Computed values

We ran r²SCAN on Pd6Cu3Sn [P21/m] and found that its nearest neighbours (Pd–Cu) is 2.51 Å, its nearest neighbours (Pd–Pd) is 2.63 Å and its nearest neighbours (Pd–Sn) is 2.63 Å. When TlAlGeS3 [P21/m] is calculated with r2SCAN shifted to the HSE06 gap, the refractive index at long wavelengths is 2.89, the electronic permittivity is 8.38, the refractive index at 589 nm is 3.37, the birefringence at long wavelengths is 0.274, the birefringence at 589 nm is 0.927 and the onset of direct absorption at 1 per μm is 1.46 eV. When La2Pt3Sn [P63/mmc] is calculated with r²SCAN, the resistivity times mean free path along worst axis is 46.0 ×10⁻¹⁶ Ω m². We ran r²SCAN on NbVCo [Amm2] and found that its magnetic moment is 0.00 μB per atom.